DFT results

Compound, Symmetry, System, Theory, Remark, Result
tetragonal Cr2Ta3, "I4/mmm, No. 139", -, HLE17, -, electronic density of states near the Fermi level (within about 0.2 eV) 1.098 states/eV per atom
ScGaAl2N4, Cmmm, +1.5% uniaxial strain along [100], B1WC, -, computed minimum direct band gap 3.452 eV
orthorhombic Mg3Te2Se, "Immm, No. 71", -, PBEsol+D3(BJ), without LO-TO splitting, highest phonon wavenumber at q = 0 (without LO–TO splitting) 244 cm⁻¹
monoclinic Sn2AlAg3Sr6, "C2, No. 5", -, r2SCAN meta-GGA, -, electronic density of states near the Fermi level (within about 0.4 eV) 0.636 states/eV per atom
tetragonal ZrLiRb2OF5, "I4mm, No. 107", -, r2SCAN meta-GGA, doubtful, electron effective mass m* 7.56 m0
stannite-type copper zinc germanium sulfide, -, -0.5% equibiaxial strain in (001), CHGNet 0.3.0 (machine-learned potential), -, V/N 19 A^3/atom
tetragonal ordered YSc0.5In0.5N2, "P4/mmm, No. 123", -0.5% equibiaxial strain in (001), BEEF-vdW, without LO-TO splitting, highest phonon wavenumber at q = 0 (without LO–TO splitting) 472 cm⁻¹
Ti2MoSi, P42/mmc, -, DFT (PBEsol), -, electronic density of states near the Fermi level (within about 0.2 eV) 1.298 states/eV per atom; modulus of rigidity (Hill average) 69.14 GPa; isotropic Young's modulus in the Voigt–Reuss–Hill (VRH) scheme 183.8 GPa; elastic modulus C11 282.5 GPa; elastic modulus C12 135.0 GPa; elastic modulus C13 108.5 GPa
Rb2PbCl6, Fm-3m, -, DFT (PBEsol), -, n_e − n_o 0.000
monoclinic NiPt3Fe2, "C2/m, No. 12", -, PBEsol+DMFT, -, largest persistent d-electron local moment in the paramagnet 2.776 μB; largest instantaneous d-shell magnetic moment 2.947 μB
NbWHfC3, P3m1, -, BEEF-vdW, -, electronic density of states near the Fermi level (within about 0.2 eV) 0.472 states/eV per atom
tetragonal CuPt2W, "P4/mmm, No. 123", -, TM, -, V/N 14 A^3/atom
monoclinic Cd5ZnMgO7, "Cm, No. 8", -, r2SCAN meta-GGA, -, V/N 15 A^3/atom
KClF2, P63/mmc, -, PET-MAD-S 1.6 (machine-learned potential), without LO-TO splitting, highest phonon wavenumber at q = 0 (without LO–TO splitting) 510 cm⁻¹
CsYS2, R3m, -, SevenNet-0 (machine-learned potential), -, V/N 30 A^3/atom
orthorhombic AlB3P2Sb2, "Cmm2, No. 35", -, DFT (PBEsol), -, V/N 17 A^3/atom